La6WO12 (R-3), electrons / r2SCAN + SOC (remark: The electrons are so heavy that they may hop rather than move in bands, which the calculation assumes) / thermopower at 900 K for a doping level of 1e+18 cm⁻³: -785 μV K⁻¹ / thermopower at 900 K for a doping level of 1e+19 cm⁻³: -586 μV K⁻¹ / thermopower at 900 K for a doping level of 1e+20 cm⁻³: -387 μV K⁻¹ / thermopower at 900 K for a doping level of 1e+21 cm⁻³: -182 μV K⁻¹
lithium hexafluoroplatinate(IV) (P4$_{2}$/mnm), hole carriers / HSE06 + SOC (remark: The holes are so heavy that they may hop rather than move in bands, which the calculation assumes) / thermopower at 900 K for a doping level of 1e+18 cm⁻³: 859 μV K⁻¹ / thermopower at 900 K for a doping level of 1e+19 cm⁻³: 661 μV K⁻¹ / thermopower at 900 K for a doping level of 1e+20 cm⁻³: 462 μV K⁻¹ / thermopower at 900 K for a doping level of 1e+21 cm⁻³: 260 μV K⁻¹
KNdTe2 (R-3m), holes / DFT-HSE06 / thermopower at 900 K for a doping level of 1e+18 cm⁻³: 650 μV K⁻¹ / thermopower at 900 K for a doping level of 1e+19 cm⁻³: 452 μV K⁻¹ / thermopower at 900 K for a doping level of 1e+20 cm⁻³: 260 μV K⁻¹ / thermopower at 900 K for a doping level of 1e+21 cm⁻³: 106 μV K⁻¹
Ag$_{8}$SF$_{6}$ (R$\bar{3}$), electrons in the conduction band / r2SCAN + SOC (remark: The undoped crystal's own electrons and holes change the coefficient by 10 μV/K or more up to 10¹⁹ per cm³ at 600 K and up to 10¹⁹ at 900 K, and the second set's often at heavier doping and lower temperature too. Those values hang on the gap, and on giving electrons and holes the same relaxation time. r2SCAN usually makes a gap too narrow. HSE06 gives these bands a gap of 1.08 eV) / thermopower at 900 K for a doping level of 1e+18 cm⁻³: -146 μV K⁻¹ / thermopower at 900 K for a doping level of 1e+19 cm⁻³: -160 μV K⁻¹ / thermopower at 900 K for a doping level of 1e+20 cm⁻³: -143 μV K⁻¹